We ran DFT (LDA) on SnSi3O8 (Cmmm) and found that its calculated largest Eg near the Fermi energy is 3.612 eV and its calculated energy separation between the highest filled and lowest empty states is 3.612 eV.

When the (100) facet of tetragonal HfO2 (film 3.6 angstroms in thickness) is calculated with DFT-PBE, the surface energy is 1.02 J m⁻².